RPBE on rescaled rev-vdW-DF2 geometries predicts that inward diffusion of B at the Ni/Si-terminated NiSi(111) surface (axes b < a < c, 1.3 B atoms/nm², from its most stable site up to 2.15 Å deep to that 2.15 to 4.3 Å deep) (remark: not checked against measurements; the saddle leads to a state with a displaced host atom; not the effective barrier, as the route passes a lower minimum that would trap the atom) has a saddle-point energy relative to the initial site, ZPE not included of 1.11 eV.

RPBE on rescaled rev-vdW-DF2 geometries gives inward diffusion of S at the stepped Ir(211) surface (1.4 S atoms/nm², from its most stable site up to 2.15 Å deep to that 2.15 to 4.3 Å deep) (remark: not checked against measurements; a host atom moved far off its site; the saddle leads to a state with a displaced host atom; not the effective barrier, as the route passes a lower minimum that would trap the atom) a saddle-point energy relative to the initial site, ZPE not included of 3.05 eV.